## Tl2AgAlCl6 (thallium silver aluminum chloride) [P-3m1]
r²SCAN+rVV10 results
electron density-of-states effective mass: 1.2 m_0
electron effective density of states (Nc) at 300 K: 3.1e+19 cm⁻³
energy offset of the second conduction band from the first: 0.65 eV
mh: 4.9 m_0
density-of-states mass md* for holes: 8.4 m_0
hole effective density of states (Nv) at 300 K: 6.1e+20 cm⁻³

## Rb2Mg3NbF12 [R-3m]
DFT (r2SCAN) results
electron density-of-states effective mass: 31 m_0
electron effective density of states (Nc) at 300 K: 4.4e+21 cm⁻³
energy offset of the next same-spin conduction band: 0.00 eV
energy of the opposite-spin conduction band minimum above the CBM: 0.42 eV
density-of-states mass md* for holes: 23 m_0
hole effective density of states (Nv) at 300 K: 2.8e+21 cm⁻³